crystal & space group & system & theory & remark & result \\
\hline
C vacancy near the interface of a SiO$_{2}$ layer on 4H-SiC(1$\bar{1}$00) & - & 1.2 Å into the 4H-SiC from interface 2, at a site bonded to 4 Si & r²SCAN & one site in one model; the carrier is trapped on other atoms nearby; involves a charge that breaks a bond of the interface's own; the same calculation in HSE06 missed its lab check & transition level above valence band of 4H-SiC (0/-2) 2.26 eV \\
α-Al$_{2}$O$_{3}$ (0001) (hydroxylated, bridging OH: 15.3 nm⁻²) & - & Si atom (in a molecule with no bond to the surface; bonded to 2 H and 2 N) of intact adsorbed SiH2(NHtBu)2, coverage 0.73 per nm² & PBEsol ΔSCF on r²SCAN+rVV10 geometries & not checked against measurements & core-level Si 2p3/2 binding-energy shift (relative to Si bonded to 2 H and 2 N in gaseous SiH2(NHtBu)2) -0.76 eV \\
reactant complex of the gas-phase oxygen transfer Cu(acac) + N2O → CuO(acac) + N2 & - & singlet; acac: acetylacetonate & ωB97M-V//ωB97X-D3(BJ) & not checked against measurements & enthalpy at 298 K relative to the separated reactants -54.2 kJ/mol \\
Hf$_{0.5}$Zr$_{0.5}$O$_{2}$ (polar orthorhombic, No. 29) doped with Al and Ta on 6.25% and 6.25% of the cation sites respectively & - & (001) film at 0% biaxial strain, one quasi-random Hf14Zr14Al2Ta2O64 cell & r²SCAN & not checked against measurements & lattice constant a 5.274 Å; lattice constant b 5.010 Å; lattice constant c 5.053 Å \\
monoclinic gallium sesquioxide & - & defect pair of Ga-site Ti and an O-site vacancy, on the Ga site with 6 O neighbours at a mean 2.00 Å and the O site with 4 Ga neighbours at a mean 2.01 Å, net spin 0 μB at charge +3 and 1 μB at charge +2 & HISS & one charge is never the lowest (negative U); the pair isn't bound at some charges; such values missed their lab check & vertical emission energy if radiative (electron capture at charge +3) 1.07 eV; vertical photoionization energy (electron release from charge +2) 3.47 eV \\
tantalum diboride & P6/mmm, no. 191 & diffusion of interstitial C, in the fastest direction, within the (001) plane & r²SCAN + harmonic transition-state theory & not checked against measurements; the real crystal is probably full of vacancies, unlike this ideal one; most of the impurity would be trapped at vacancies, so a measured diffusivity would be lower & log10 of the diffusivity in m²/s (100 °C) -14.9; log10 of the diffusivity in m²/s (400 °C) -11.3; log10 of the diffusivity in m²/s (800 °C) -9.7; activation energy of diffusion (Arrhenius slope at 400 °C) 0.59 eV; log10 of the diffusion prefactor D0 in m²/s (400 °C) -6.9 \\
α-cristobalite SiO2(101) with 4.9 single silanols per nm² & - & band of the Zn-O stretch of O bonded to Hf and Zn (mixed with the bend of OH bonded to Hf and Si; the lower in wavenumber of 2 such; one mode per cell) at the reacting site after the step Hf-O-H* + ZnEt2 → Hf-O-ZnEt* + C2H6 (earlier: HfCl4 binds at O-H and loses Cl as HCl, then H2O replaces the grafted group's Cl with OH, releasing HCl (three times)), 1.6 nm² cell & rev-vdW-DF2 & not checked against measurements; the product may have lower forms; less sure, as it couples to atoms that were held & infrared intensity (per cell, field normal to the surface) 26 km/mol \\
IrSi & Pnma & dissolved Os, rich limits set by the pure elements or spontaneous vacancies, ignoring other compounds & PBEsol on r²SCAN geometries & the same calculation in r2SCAN missed its lab check; this route is in doubt & equilibrium activation energy of diffusion by Ir vacancies, from its most stable site (Ir-rich) 4.85 eV; equilibrium activation energy of diffusion by Ir vacancies, from its most stable site (Si-rich) 3.40 eV \\